Within rev-vdW-DF2, the reaction Al(CH3)* → Al* + CH3* on Al-terminated Al3Ti(110) precovered with 10.7 C per nm² (cell cross-section 1.4 nm^2) (remark: this method missed its lab check on clean surfaces' barriers; the surface itself rearranges; the layer has a lower arrangement that the search missed; the saddle has no imaginary mode on a rigid slab; may include a further rebuilding of the surface) is found to have an activation energy (Ea) relative to the adsorbed reactant state of 0.66 eV. An O atom (neighbours Ga at 1.89 Å (which has 4 O), Ga at 1.90 Å (4 O), Ga at 2.00 Å (5 O)) in amorphous oxide of Ga and Zn in the atomic ratio 2:1 (quenched structure 7, no defects, broadening of 1 eV, energy axis shifted so the ZnO peak matches experiment) was studied in r2SCAN with half a core hole (remark: not checked against measurements; a learned potential made the glass), where its O K-edge XANES peak height (absolute cross section, peak 1 of 3) equals 1.04 Mb, its O K-edge XAS intensity at the top of peak 2 of 3 (as a cross section) equals 1.56 Mb and its photoabsorption cross-section σ at the 3rd of 3 O K-edge peaks equals 0.92 Mb. Within r2SCAN on r2SCAN+rVV10 geometries, a surface Hf atom (bonded to 6 O, and to As of the adsorbate; 1.1 Å below the adsorbate-free surface's top heavy atom) beside intact adsorbed AsH3 on (001)-oriented monoclinic HfO2 after surface hydroxylation (7.6 × 10¹⁴ OH/cm² in bridging sites) (adsorption density 0.95 nm⁻²) is found to have a ground-state q_Bader(Hf) of 2.60 e and a Q_Bader of Hf (final state, incl. core-hole charge) of 2.72 e. Interstitial H in InAl3P4 (P-43m) (an ordered alloy, with the pure elements as reservoirs) was studied in HSE06 (remark: a lower state may be missing; not checked against measurements), where its E_form (EF at midgap) equals 1.30 eV, its q minimizing the formation energy E_f(q) at EF = Eg/2 above the VBM equals 1 e, its defect formation energy of the +1 charge state for EF at the valence band edge equals 0.10 eV and its defect formation energy of the -1 charge state for EF at the valence band edge equals 2.80 eV.